{"formula": "low quartz (SiO2)", "case": "Al_Si–As_Si center, charge +1, spin 1/2, about C1 symmetry, nucleus: O with 1 Si at 1.61 Å and 1 Al at 1.70 Å, 2.72 Å from the atom with the most spin", "xc": "HSE06", "remark": "HSE06, which gave the structure, may spread the hole too far", "principal ¹⁷O hyperfine value (smallest in size) [MHz]": 4.32, "principal ¹⁷O hyperfine value (middle in size) [MHz]": 4.64, "principal ¹⁷O hyperfine value (largest in size) [MHz]": -50.9, "core-polarization part of the isotropic ¹⁷O hyperfine coupling [MHz]": 15.3}
{"formula": "monoclinic HfO2", "case": "Vac_Hf center, charge -1, spin 1/2, about C1 symmetry, nucleus: O with 2 Hf at 1.91 to 1.96 Å, 2.55 Å from the atom with the most spin", "xc": "HSE06", "remark": "the state is in doubt", "principal ¹⁷O hyperfine value (smallest in size) [MHz]": -1.44, "principal ¹⁷O hyperfine value (middle in size) [MHz]": -1.82, "principal ¹⁷O hyperfine value (largest in size) [MHz]": -14.1, "core-polarization part of the isotropic ¹⁷O hyperfine coupling [MHz]": 3.18}